Computed values

compound & symmetry & case & functional & result \\
\hline
TiSiO4 & P-3m1 & - & DFT-PBE & calculated minimum direct band gap 3.276 eV \\
NaCuAs & P63/mmc & - & DFT-r2SCAN & DOS within ~0.2 eV of E_F 0.613 states/eV per atom; arithmetic mean of the Voigt and Reuss shear moduli 21.38 GPa; Young's modulus (Voigt–Reuss–Hill average) 55.45 GPa; elastic stiffness coefficient c11 124.9 GPa; elastic stiffness coefficient c12 69.93 GPa; elastic stiffness coefficient c13 17.63 GPa \\
hexagonal BiGaNi3Y & P-6m2, #187 & - & SevenNet-l3i5 (machine-learned potential) & V/N 17.3 Å³/atom \\
trigonal MgPb2S2Se & P-3m1, #164 & (0001) biaxial strain, ε = +3% & DFT-PBEsol & energy relative to the unstrained structure 10.99 meV/atom; ⟨σ_∥⟩ (tension positive) 2.483 GPa \\
monoclinic CrVB7C & Pm, #6 & (001) biaxial strain, ε = +1.5% & WC & V/N 7.5 Å³/atom \\
CsCl-type tin antimonide & Pm-3m, #221 & - & DFT-PBE & DOS within ~0.2 eV of E_F 0.598 states/eV per atom; ⟨v_F⟩ 12.62 10⁵ m/s \\
wurtzite Si0.5Ge0.5 & P6_3mc, #186 & uniaxial strain ∥ [1-100]: -1% & DFT (LDA) & energy relative to the unstrained structure 1.069 meV/atom; tension-positive uniaxial stress -1.667 GPa \\
NbZrSi2O8 & I-4m2 & - & DFT-PBEsol & mass density 4.750 g/cm³; ⟨d_NN⟩ 1.714 Å; lattice parameter a 6.593 Å; lattice parameter c 5.924 Å; average nearest-neighbor distance at the 8-coordinate Nb site 2.157 Å \\